Calculated properties

Calculations on wurtzite-type Al0.75Sc0.25N with lanthanum substituted on 16.7% of the cation sites ((0001) film at 0% biaxial strain, one quasi-random Al28Sc12La8N48 cell, single domain) with r²SCAN (remark: not checked against measurements) yield an elastic constant C11 of 220 GPa, an elastic constant C12 of 126 GPa, an elastic constant C13 of 112 GPa, an elastic constant C33 of 215 GPa and an elastic constant C44 of 66 GPa.
With GGA-PBEsol, we obtain for polar orthorhombic (Pca21) ZrO2 with Sc on 12.5% of the cation sites and compensating vacancies on 3.12% of the O sites (stress-free, one quasi-random Zr28Sc4O62 cell, single domain, axis 1 the long one and 3 along the polarization as counted from fluorite) (remark: not checked against measurements) an elastic constant C11 of 295 GPa, an elastic constant C22 of 374 GPa, an elastic constant C33 of 383 GPa, an elastic constant C23 of 130 GPa, an elastic constant C13 of 100 GPa and an elastic constant C12 of 134 GPa.
With DFT-LDA, we obtain for wurtzite Al0.75Sc0.25N with La on 8.33% of the cation sites ((0001) film at +3% biaxial strain, one quasi-random Al32Sc12La4N48 cell, single domain) (remark: not checked against measurements) an elastic constant C11 of 244 GPa, an elastic constant C12 of 125 GPa, an elastic constant C13 of 128 GPa, an elastic constant C33 of 159 GPa and an elastic constant C44 of 96 GPa.
With GGA-PBEsol, we obtain for Ca and Zr co-doped wurtzite AlN (8.33% and 8.33% of cation sites, respectively) ((0001) film at +1% biaxial strain, one quasi-random Al40Ca4Zr4N48 cell, single domain) (remark: not checked against measurements) an elastic constant C11 of 296 GPa, an elastic constant C12 of 126 GPa, an elastic constant C13 of 113 GPa, an elastic constant C33 of 240 GPa and an elastic constant C44 of 96 GPa.
With DFT-LDA, we obtain for Ca and Ge co-doped wurtzite AlN (4.17% and 4.17% of cation sites, respectively) (stress-free, one quasi-random Al44Ca2Ge2N48 cell, single domain) (remark: not checked against measurements) an elastic constant C11 of 369 GPa, an elastic constant C12 of 140 GPa, an elastic constant C13 of 114 GPa, an elastic constant C33 of 347 GPa and an elastic constant C44 of 107 GPa.
Calculations on wurtzite GaN with Zn on 12.5% of the cation sites and Hf on 12.5% of the cation sites (stress-free, one quasi-random Ga36Zn6Hf6N48 cell, single domain) with DFT-LDA (remark: not checked against measurements) yield an elastic constant C11 of 316 GPa, an elastic constant C12 of 142 GPa, an elastic constant C13 of 120 GPa, an elastic constant C33 of 294 GPa and an elastic constant C44 of 80 GPa.
Calculations on polar orthorhombic (Pca21) HfO2 with Ti on 18.8% of the cation sites (stress-free, one quasi-random Hf26Ti6O64 cell, single domain, axis 1 the long one and 3 along the polarization as counted from fluorite) with DFT-LDA (remark: not checked against measurements) yield an elastic constant C11 of 380 GPa, an elastic constant C22 of 404 GPa, an elastic constant C33 of 390 GPa, an elastic constant C23 of 130 GPa, an elastic constant C13 of 107 GPa and an elastic constant C12 of 145 GPa.
With r²SCAN, we obtain for polar orthorhombic (Pca21) Hf0.5Zr0.5O2 with Ga on 6.25% of the cation sites and compensating vacancies on 1.56% of the O sites ((111) film at +2% biaxial strain, one quasi-random Hf15Zr15Ga2O63 cell, single domain, axis 1 the long one and 3 along the polarization as counted from fluorite) (remark: not checked against measurements) an elastic constant C11 of 154 GPa, an elastic constant C22 of 269 GPa, an elastic constant C33 of 347 GPa, an elastic constant C23 of 70 GPa, an elastic constant C13 of 16 GPa and an elastic constant C12 of -5 GPa.